| Formula | Space group | Case | Theory | Remark | Result |
|---|---|---|---|---|---|
| Co₄FeTi₃ | No. 229 | - | PET-OMat-S (machine-learned potential) | without LO-TO splitting | top optical phonon 300 cm⁻¹ |
| F₃InZn | No. 221 | - | vdW-DF-cx | - | elastic constant C44 36.15 GPa; Poisson's ratio (Hill average) 0.324; longitudinal speed of sound in a polycrystal 5.103 km/s; transverse speed of sound in a polycrystal 2.603 km/s; elastic Debye temperature 360.6 K |
| Ag₂Se₂Sr | No. 139 | - | DFT-PBEsol | doubtful | static permittivity 31 |
| Cd2Zn3S4Se | R3m | - | DFT-PBEsol | doubtful | mean electronic relative permittivity 6.481; mean lattice thermal conductivity at 300 K 6.910 W/(m K); lattice thermal conductivity across the c axis at 300 K 7.805 W/(m K); lattice thermal conductivity along the c axis at 300 K 5.120 W/(m K); mean lattice thermal conductivity at 300 K with a single isotope of each element 7.096 W/(m K); long-wavelength refractive index (mean over directions) 2.546 |
| AuInPd2 | P4mm | - | DFT-r2SCAN | - | volume 17 Å³ per atom |
| MgHf2Ir3 | P4/mmm | - | DFT-PBEsol | - | volume 16 Å³ per atom |
| PbRuTeO6 | P312 | - | r²SCAN+SOC | - | largest spin moment on one atom 1.489 μB; largest orbital moment on one atom, in size 0.032 μB |
| SnSr₂ | No. 225 | - | TASK | - | calculated smallest direct gap 1.204 eV |
| ReTa₅ | No. 123 | - | SevenNet-l3i5 (machine-learned potential) | - | energy of formation -0.2 eV per atom |
| Ni₆Sc₄TiV | No. 12 | pressurized to 5 GPa | DFT-PBEsol | without LO-TO splitting | top optical phonon 292 cm⁻¹ |
| CrGeS₂ | No. 166 | - | HSE12s | not the ground state | net moment 0.8 μB per atom |
| rock-salt MgTe | - | under biaxial strain of +3% in the (111) plane | DFT-r2SCAN | - | lowest optical phonon at the zone centre (negative if imaginary) 117.9 cm⁻¹ |